{"compound": "La2AuAgAl6", "space_group": "P4mm, No. 99", "system": "ε_[010] = -1%, uniaxial", "method": "DFT (PBE)", "density of states N(E) averaged over approximately EF ± 0.2 eV [states/eV per atom]": 0.253}
{"compound": "LaBiFe2O6", "space_group": "R32, No. 155", "method": "RPBE", "density of states N(E) averaged over approximately EF ± 0.2 eV [states/eV per atom]": 0.513, "spin polarization near the Fermi level [%]": -53.45, "largest atomic spin magnetic moment [Bohr magnetons]": 2.875}
{"compound": "ThSi", "space_group": "Pnma, No. 62", "method": "WC", "density of states N(E) averaged over approximately EF ± 0.2 eV [states/eV per atom]": 0.711}
{"compound": "RuNiAl2", "space_group": "P4/mmm, No. 123", "system": "strained +1.5% in shear between [100] and [001]", "method": "DFT (PBE)", "density of states N(E) averaged over approximately EF ± 0.2 eV [states/eV per atom]": 0.351, "average band velocity magnitude at EF [10⁵ m/s]": 5.296, "E_strain [meV atom⁻¹]": 0.948, "stress in shear [GPa]": 1.573}
{"compound": "TiPtSe2Te2", "system": "sheet", "method": "WC", "density of states N(E) averaged over approximately EF ± 0.2 eV [states/eV per atom]": 0.361}
{"compound": "ordered PdGe0.25Si0.75", "space_group": "R3, No. 146", "method": "DFT (PBE)", "density of states N(E) averaged over approximately EF ± 0.2 eV [states/eV per atom]": 0.303}
{"compound": "Pt3Ni3Ge2Si", "space_group": "Pm", "system": "-3% biaxial strain in the (001) plane", "method": "DFT (r2SCAN)", "density of states N(E) averaged over approximately EF ± 0.2 eV [states/eV per atom]": 0.239}
{"compound": "IrRhNiAl3", "space_group": "P3m1, No. 156", "method": "vdW-DF-cx", "density of states N(E) averaged over approximately EF ± 0.2 eV [states/eV per atom]": 0.538}